Within DFT (r2SCAN), CaGa2Al2 [P4/nmm] is found to have an electrons per atom (filled shells, Ga 4s) of 1.1, a band centre from the Fermi level (filled shells, Ga 4s) of -6.98 eV, an electrons per atom (filled shells, Ga 4p) of 2.6, a band centre from the Fermi level (filled shells, Ga 4p) of -3.38 eV, an electrons per atom (filled shells, Al 3p) of 2.2 and a band centre from the Fermi level (filled shells, Al 3p) of -3.93 eV.

Ba2PdAu3In4 [P-4m2] was studied in DFT (r2SCAN), where its electrons per atom (filled shells, Ba 5p) equals 6.0, its band centre from the Fermi level (filled shells, Ba 5p) equals -13.79 eV, its electrons per atom (filled shells, Pd 4d) equals 9.5, its band centre from the Fermi level (filled shells, Pd 4d) equals -2.79 eV, its electrons per atom (filled shells, Au 5d) equals 9.6 and its band centre from the Fermi level (filled shells, Au 5d) equals -4.75 eV.

Within r2SCAN+U, O4Sr2U [Pbam] is found to have an electrons per atom (filled shells, U 6d) of 1.5, a band centre from the valence band top (filled shells, U 6d) of -4.93 eV, an electrons per atom (filled shells, U 5f) of 2.8, a band centre from the valence band top (filled shells, U 5f) of -1.32 eV, an electrons per atom (filled shells, O 2p) of 5.0 and a band centre from the valence band top (filled shells, O 2p) of -4.19 eV.

Within DFT (r2SCAN), MgO11P4 [Cmce] is found to have an electrons per atom (filled shells, P 3p) of 1.1, a band centre from the valence band top (filled shells, P 3p) of -5.98 eV, an electrons per atom (filled shells, O 2p) of 5.0 and a band centre from the valence band top (filled shells, O 2p) of -3.12 eV.

AuPt [R-3m] was studied in DFT (r2SCAN), where its electrons per atom (filled shells, Pt 5d) equals 9.0, its band centre from the Fermi level (filled shells, Pt 5d) equals -2.91 eV, its electrons per atom (filled shells, Au 5d) equals 9.7 and its band centre from the Fermi level (filled shells, Au 5d) equals -4.24 eV.

Within r2SCAN+rVV10, Br3FRu [P2/c] is found to have an electrons per atom (filled shells, Ru 4d) of 6.5, a band centre from the Fermi level (filled shells, Ru 4d) of -2.90 eV, an electrons per atom (filled shells, Br 4p) of 5.1, a band centre from the Fermi level (filled shells, Br 4p) of -3.26 eV, an electrons per atom (filled shells, F 2p) of 5.6 and a band centre from the Fermi level (filled shells, F 2p) of -5.47 eV.

Within r2SCAN+rVV10, C13H18O6 [C2] is found to have an electrons per atom (filled shells, C 2p) of 2.7, a band centre from the valence band top (filled shells, C 2p) of -5.30 eV, an electrons per atom (filled shells, H 1s) of 0.7, a band centre from the valence band top (filled shells, H 1s) of -5.26 eV, an electrons per atom (filled shells, O 2p) of 4.3 and a band centre from the valence band top (filled shells, O 2p) of -4.12 eV.

In4S7Sn [Pc] was studied in r2SCAN+rVV10, where its electrons per atom (filled shells, S 3p) equals 4.6 and its band centre from the valence band top (filled shells, S 3p) equals -2.22 eV.

Within r2SCAN+rVV10, AcCeRb2Se4 [P2/m] is found to have an electrons per atom (filled shells, Ac 5f) of 0.4, a band centre from the valence band top (filled shells, Ac 5f) of -2.23 eV, an electrons per atom (filled shells, Se 4p) of 4.8 and a band centre from the valence band top (filled shells, Se 4p) of -2.42 eV.

C10H14ClNO3 [P2_1] was studied in r2SCAN+rVV10, where its electrons per atom (filled shells, C 2p) equals 2.7, its band centre from the valence band top (filled shells, C 2p) equals -5.28 eV, its electrons per atom (filled shells, H 1s) equals 0.6, its band centre from the valence band top (filled shells, H 1s) equals -6.29 eV, its electrons per atom (filled shells, O 2p) equals 4.5 and its band centre from the valence band top (filled shells, O 2p) equals -4.81 eV.

Ag2BaLa [Pmn2_1] was studied in DFT (r2SCAN), where its electrons per atom (filled shells, Ag 4d) equals 9.8 and its band centre from the Fermi level (filled shells, Ag 4d) equals -5.11 eV.

Within DFT (r2SCAN), SrBi2ScO6 [R3] is found to have an electrons per atom (filled shells, Bi 6s) of 1.6, a band centre from the Fermi level (filled shells, Bi 6s) of -8.94 eV, an electrons per atom (filled shells, Bi 6p) of 1.3, a band centre from the Fermi level (filled shells, Bi 6p) of -4.47 eV, an electrons per atom (filled shells, Sc 3d) of 1.2 and a band centre from the Fermi level (filled shells, Sc 3d) of -3.33 eV.

Cs2CdNp2S6 [C2/m] was studied in r2SCAN+rVV10, where its electrons per atom (filled shells, Cs 5p) equals 6.0, its band centre from the valence band top (filled shells, Cs 5p) equals -8.26 eV, its electrons per atom (filled shells, Cd 4d) equals 10, its band centre from the valence band top (filled shells, Cd 4d) equals -7.83 eV, its electrons per atom (filled shells, Np 6d) equals 2.3 and its electrons per atom (filled shells, Np 5f) equals 3.9.

Within r2SCAN+U, natrochalcite-type H3Mo2NaNi2O10 is found to have an electrons per atom (filled shells, Ni 3d) of 8.2, a band centre from the valence band top (filled shells, Ni 3d) of -2.32 eV, an electrons per atom (filled shells, Mo 4d) of 3.4, a band centre from the valence band top (filled shells, Mo 4d) of -4.26 eV, an electrons per atom (filled shells, O 2p) of 4.9 and a band centre from the valence band top (filled shells, O 2p) of -2.88 eV.

Am4O9Y [Imm2] was studied in DFT (r2SCAN), where its electrons per atom (filled shells, Y 4d) equals 1.2, its band centre from the Fermi level (filled shells, Y 4d) equals -3.98 eV, its electrons per atom (filled shells, Am 6d) equals 1.2, its band centre from the Fermi level (filled shells, Am 6d) equals -4.31 eV, its electrons per atom (filled shells, Am 5f) equals 6.0 and its band centre from the Fermi level (filled shells, Am 5f) equals -1.46 eV.

Within DFT (r2SCAN), ZrCuAgAl [F-43m] is found to have an electrons per atom (filled shells, Al 3p) of 2.8 and a band centre from the Fermi level (filled shells, Al 3p) of -3.35 eV.

LaMn3Ti4O12 [Im-3] was studied in r2SCAN+U, where its electrons per atom (filled shells, La 5d) equals 1.1, its band centre from the Fermi level (filled shells, La 5d) equals -5.97 eV, its electrons per atom (filled shells, La 4f) equals 0.2, its band centre from the Fermi level (filled shells, La 4f) equals -4.71 eV, its electrons per atom (filled shells, Mn 3d) equals 5.1 and its band centre from the Fermi level (filled shells, Mn 3d) equals -4.90 eV.

Within DFT (r2SCAN), NbPRh [P-62m] is found to have an electrons per atom (filled shells, Nb 4d) of 4.3, a band centre from the Fermi level (filled shells, Nb 4d) of -2.94 eV, an electrons per atom (filled shells, Rh 4d) of 8.2, a band centre from the Fermi level (filled shells, Rh 4d) of -3.47 eV, an electrons per atom (filled shells, P 3p) of 3.5 and a band centre from the Fermi level (filled shells, P 3p) of -5.35 eV.

Within DFT (r2SCAN), Ca2Ge3Ir4Mn [P-4m2] is found to have an electrons per atom (filled shells, Ge 4p) of 3.0 and a band centre from the Fermi level (filled shells, Ge 4p) of -4.16 eV.

Within DFT (r2SCAN), TaNb5Ru2 [I4/mmm] is found to have an electrons per atom (filled shells, Ta 5d) of 4.0, a band centre from the Fermi level (filled shells, Ta 5d) of -2.02 eV, an electrons per atom (filled shells, Nb 4d) of 4.2, a band centre from the Fermi level (filled shells, Nb 4d) of -2.33 eV, an electrons per atom (filled shells, Ru 4d) of 7.2 and a band centre from the Fermi level (filled shells, Ru 4d) of -2.95 eV.

Within DFT (r2SCAN), La4Cu2N [C2/m] is found to have an electrons per atom (filled shells, La 5d) of 2.1, a band centre from the Fermi level (filled shells, La 5d) of -1.66 eV, an electrons per atom (filled shells, La 4f) of 0.2, a band centre from the Fermi level (filled shells, La 4f) of -1.70 eV, an electrons per atom (filled shells, Cu 3d) of 9.7 and a band centre from the Fermi level (filled shells, Cu 3d) of -3.13 eV.

P4Sr5 [Cmce] was studied in r2SCAN+rVV10, where its electrons per atom (filled shells, P 3p) equals 4.7 and its band centre from the valence band top (filled shells, P 3p) equals -1.68 eV.

HfNTiZr2 [P4/mmm] was studied in DFT (r2SCAN), where its electrons per atom (filled shells, N 2p) equals 4.1 and its band centre from the Fermi level (filled shells, N 2p) equals -4.60 eV.

Within DFT (r2SCAN), Ni3RuY4 [P4/mmm] is found to have an electrons per atom (filled shells, Y 4d) of 2.2, a band centre from the Fermi level (filled shells, Y 4d) of -2.14 eV, an electrons per atom (filled shells, Ni 3d) of 8.9, a band centre from the Fermi level (filled shells, Ni 3d) of -1.77 eV, an electrons per atom (filled shells, Ru 4d) of 7.5 and a band centre from the Fermi level (filled shells, Ru 4d) of -1.76 eV.

Cl4La8P3Si [R-3m] was studied in r2SCAN+rVV10, where its electrons per atom (filled shells, La 5d) equals 2.1, its band centre from the Fermi level (filled shells, La 5d) equals -2.60 eV, its electrons per atom (filled shells, La 4f) equals 0.2, its band centre from the Fermi level (filled shells, La 4f) equals -2.17 eV, its electrons per atom (filled shells, Si 3p) equals 2.9 and its band centre from the Fermi level (filled shells, Si 3p) equals -1.69 eV.

Within DFT (r2SCAN), Ga9Ir3Y2 [Cmcm] is found to have an electrons per atom (filled shells, Y 4d) of 2.3, a band centre from the Fermi level (filled shells, Y 4d) of -2.79 eV, an electrons per atom (filled shells, Ir 5d) of 8.0, a band centre from the Fermi level (filled shells, Ir 5d) of -3.04 eV, an electrons per atom (filled shells, Ga 4s) of 1.0 and a band centre from the Fermi level (filled shells, Ga 4s) of -6.91 eV.

Within r2SCAN+rVV10, Rb3CeNd2Se6 [C2/m] is found to have an electrons per atom (filled shells, Se 4p) of 4.9 and a band centre from the valence band top (filled shells, Se 4p) of -2.65 eV.

Within DFT (r2SCAN), CuPd6Zn2 [Fmmm] is found to have an electrons per atom (filled shells, Pd 4d) of 9.5, a band centre from the Fermi level (filled shells, Pd 4d) of -2.48 eV, an electrons per atom (filled shells, Cu 3d) of 9.8, a band centre from the Fermi level (filled shells, Cu 3d) of -2.15 eV, an electrons per atom (filled shells, Zn 3d) of 10 and a band centre from the Fermi level (filled shells, Zn 3d) of -6.99 eV.

Within r2SCAN+rVV10, AsBa2Sb2Sc2 [I4/mmm] is found to have an electrons per atom (filled shells, Ba 5p) of 6.0, a band centre from the Fermi level (filled shells, Ba 5p) of -14.69 eV, an electrons per atom (filled shells, Sc 3d) of 1.8, a band centre from the Fermi level (filled shells, Sc 3d) of -2.76 eV, an electrons per atom (filled shells, Sb 5s) of 1.7 and a band centre from the Fermi level (filled shells, Sb 5s) of -9.50 eV.

Ge3La3Pd [C2/m] was studied in DFT (r2SCAN), where its electrons per atom (filled shells, La 5d) equals 2.1, its band centre from the Fermi level (filled shells, La 5d) equals -2.15 eV, its electrons per atom (filled shells, La 4f) equals 0.2, its band centre from the Fermi level (filled shells, La 4f) equals -1.69 eV, its electrons per atom (filled shells, Pd 4d) equals 9.2 and its band centre from the Fermi level (filled shells, Pd 4d) equals -3.37 eV.

Within DFT (r2SCAN), FeRhPtZn [F-43m] is found to have an electrons per atom (filled shells, Fe 3d) of 6.4, a band centre from the Fermi level (filled shells, Fe 3d) of -4.21 eV, an electrons per atom (filled shells, Rh 4d) of 8.6, a band centre from the Fermi level (filled shells, Rh 4d) of -2.92 eV, an electrons per atom (filled shells, Pt 5d) of 9.2 and a band centre from the Fermi level (filled shells, Pt 5d) of -4.12 eV.

GeNi4Sb3Sr2 [P-4m2] was studied in DFT (r2SCAN), where its electrons per atom (filled shells, Ni 3d) equals 9.0, its band centre from the Fermi level (filled shells, Ni 3d) equals -1.80 eV, its electrons per atom (filled shells, Ge 4s) equals 1.6, its band centre from the Fermi level (filled shells, Ge 4s) equals -8.44 eV, its electrons per atom (filled shells, Ge 4p) equals 3.1 and its band centre from the Fermi level (filled shells, Ge 4p) equals -3.10 eV.